Calculations on wurtzite Al0.67Sc0.33N with Be on 4.17% of the cation sites and O on 4.17% of the anion sites (stress-free, one quasi-random Al30Sc16Be2N46O2 cell) with HSE06 (remark: this method missed its lab check) yield a computed band gap Eg (counting any defect levels) of 4.6 eV.